Q: What does r2SCAN+rVV10 give for Na₂Se₂ (sodium selenide) [P6₃/mmc, hexagonal]?
A: The total magnetic moment per atom is 0.0 Bohr magnetons per atom.